Simulation summary

r²SCAN predicts that rhombohedral KTlPb₂Cl₆ (space group R3) has a formation energy of -1.52 eV per atom.
MN12-SX gives orthorhombic Ga₂SSe₂ (space group Imm2) a calculated band gap of 2.45 eV.
r2SCAN50 predicts that tetragonal ScGa₅N₆ (space group P-4m2) has a calculated band gap of 5.81 eV.
MACE-MPA-0 (machine-learned potential) predicts that tetragonal Zr₂CO (space group P4/mmm) has an elastic constant C44 of 93.11 GPa, a Poisson's ratio (Hill average) of 0.301, a longitudinal speed of sound in a polycrystal of 7.644 km/s, a transverse speed of sound in a polycrystal of 4.075 km/s and an elastic Debye temperature of 582.9 K.
GGA-PBEsol gives tetragonal CuHg₂BS₄ (space group I-4) (uniaxially strained by -0.75% along [100]) a volume of 18.7 Å³ per atom.
HISS predicts that monoclinic RbLiMg₃O₄ (space group Cm) has an electron effective mass of 0.41 electron masses.
GW (G0W0@r2SCAN) gives orthorhombic Sr₂ZnO₃ (space group Immm) a calculated band gap of 3.88 eV.
GGA-PBEsol predicts that Al2B2P3As (space group P3m1) (+1.5% shear strain between [0001] and [11-20]) has a lowest optical phonon at the zone centre (negative if imaginary) of 57.01 cm⁻¹.